Task: estimate the PBE result for Be2 Nb1 Si2 Y1 (P3̄m1, #164) (remark: without LO-TO splitting).
Answer: highest phonon wavenumber at q = 0 (without LO–TO splitting) 645 cm^-1